First-principles data

crystal & case & functional & remark & segregation energy at the most stable site, relative to a substitutional site in bulk Mo (negative = favorable segregation) [eV] \\
\hline
S located at the Σ5 (001) twist grain boundary of bcc Mo & one impurity atom per 0.99 nm² & RPBE & the same calculation in r2SCAN missed its lab check & -2.39 \\